{"compound": "ordered AlP0.5As0.5", "space_group": "R3m", "system": "+1.5% equibiaxial strain in (0001)", "method": "SCAN", "theoretical band gap Eg [eV]": 1.75}
{"compound": "ordered Cd0.6Zn0.4Te", "space_group": "R3m", "method": "r2SCAN", "formation energy [eV/atom]": -0.55}
{"compound": "InGa3P2As2", "space_group": "P3m1", "method": "RS-DDH", "theoretical band gap Eg [eV]": 1.19}
{"compound": "Y2Ni8SnGe", "space_group": "Immm", "method": "PET-OMat-S (machine-learned potential)", "transverse acoustic velocity vT in polycrystalline form [km s⁻¹]": 2.770, "Debye temperature from elastic constants [K]": 376.8}
{"compound": "Sr6S5Se", "space_group": "C2/m", "method": "HSE06", "volume [Å³ per atom]": 28.0}
{"compound": "germanium antimonide", "space_group": "Fm-3m", "system": "fixed AuSb cell", "method": "LAK", "electronic DOS in a window of about ±0.2 eV centered on the Fermi energy [states/eV per atom]": 0.462}
{"compound": "MgYZnGa", "space_group": "F-43m", "method": "r²SCAN+D3(BJ)", "formation energy [eV/atom]": -0.44}
{"compound": "SiGe4C", "space_group": "P3m1", "method": "HISS", "lowest optical phonon frequency at Γ (imaginary shown as negative) [cm^-1]": 74.20}